First-principles data

Q: What does r2SCAN+D3(BJ)-ATM give for a Bi-for-Te substitution (site 2 of 3) in HgCd4Se2Te3 in Cm, monoclinic (1 out of 9) (remark: doubtful: the moment doesn't fit the electron count, so bands are partly filled on this k-mesh)?
A: The net magnetic moment of the simulation cell (spin only) is 0.556 μ_B and the largest local magnetic moment (spin contribution) is 0.110 μ_B.

Q: What does BEEF-vdW give for Au5Ba2Ge3 in P-4m2, tetragonal?
A: The D(E) averaged from about 0.4 eV below to about 0.4 eV above EF is 0.346 states/eV per atom.